Computed values

When ZrNi2Si3 in I4/mmm, tetragonal is calculated with r2SCAN, the compression modulus is 173 GPa.
When Zn3Se2S in Cmc2_1, orthorhombic is calculated with NEVPT2, the Co²⁺ ⁴T_1(F) absorption band energy is 0.819 eV and the Co²⁺ ⁴T_1(P) band position is 2.35 eV.
When YHf2In4 in I4/mmm, tetragonal is calculated with r²SCAN+rVV10, the density is 9.40 g cm⁻³, the E_hull (compound itself excluded from the hull) is 149 meV per atom, the cohesion energy is 4.31 eV/atom and the Fermi-level density of states is 0.52 per eV per atom.
We ran r²SCAN+rVV10 on Sn3Se3S in P2_1/m, monoclinic and found that its magnetization M is 0.00 μB per atom.
We ran r²SCAN+rVV10 on tetragonal potassium azide and found that its formation energy is -0.25 eV/atom. In experiments on KN3 (I4/mcm), the formation enthalpy is -0.33 kcal/mol.
We ran r2SCAN on U2O2Te in I4/mmm, tetragonal (remark: the magnetic order is undecided) and found that its magnetization M is 1.20 μB per atom.
We ran r2SCAN on Pt2Ge3 in Pnma, orthorhombic and found that its shear modulus G is 64 GPa and its modulus of elasticity in tension is 165 GPa.
When CuNiPdO4 in Imma is calculated with r2SCAN, the largest atomic magnetic moment is 1.18 μ_B, the saturation magnetic polarisation Js is 0.16 T, the unsigned degree of spin polarisation at EF is 100 % and the energetic preference for ferromagnetism over the lowest-lying alternative ordering is 13 meV per magnetic atom.
When calcium thioaluminate (CaAl2S4) in Imma, orthorhombic is calculated with DD-RSH-CAM, the calculated DD-RSH-CAM direct–fundamental gap difference Eg,dir − Eg is 0.00 eV.
We ran r2SCAN on Ta5Ru6Rh in Immm, orthorhombic and found that its calculated VBM–CBM gap is 0.00 eV.
We ran HSEsol on Cu3TaTe2Se2 in Cmm2, orthorhombic and found that its volume is 24.2 A^3/atom.
When a LaCoGeN(001) slab in P4/nmm, tetragonal is calculated with PET-MAD, on structures that it relaxed and DFT didn't (remark: on the LaN side of (001), next to La), the activation energy for H2* dissociation (ML potential energies and geometries) is 0.04 eV and the MLIP transition-state energy for H2 dissociation on MLIP-relaxed structures is -0.04 eV.
We ran PBEsol on a Ni8GaAs2(011) slab in Immm, orthorhombic (spin-restricted) and found that its specific surface energy is 1.76 J m-2.
When Ag2Cd3Cl8 in R-3m is calculated with r²SCAN+rVV10, the density is 4.37 g cm⁻³, the E_hull (compound itself excluded from the hull) is 21 meV per atom and the cohesion energy is 2.78 eV/atom.
We ran r2SCAN on HfNb2Re in Fm-3m, cubic and found that its shear modulus G is 66 GPa and its modulus of elasticity in tension is 178 GPa.
We ran r2SCAN on Sc4As3Se in Cmmm and found that its volume is 20.5 A^3/atom.